Formula & Space group & Theory & Remark & Energy of formation [eV/atom] \\
\hline
Pd2NiTe2 & Ibam & BEEF-vdW & doubtful: it includes the strain energy of another functional's geometry & -0.28 \\
Cs2MgCl4 & I4/mmm & TPSS & doubtful: it includes the strain energy of another functional's geometry & -2.03 \\